Calculations on YScGaN3 (space group P3m1) with DFT-PBE yield a calculated direct band gap of 1.799 eV.
With GW (G0W0@PBE), we obtain for ordered Sn0.25Si0.75 (space group P-4m2, tetragonal) a calculated direct band gap of 0.911 eV.
Calculations on Zn2NaKF6 (space group Fm-3m, cubic) (+3% [001] uniaxial strain, lateral dimensions fixed) with HSE06@PBE yield a calculated direct band gap of 5.741 eV.
Calculations on AlBa3As3 (space group Cmce, orthorhombic) ((001) plane strained biaxially by +1.5%) with DFT-PBEsol yield a calculated direct band gap of 0.617 eV.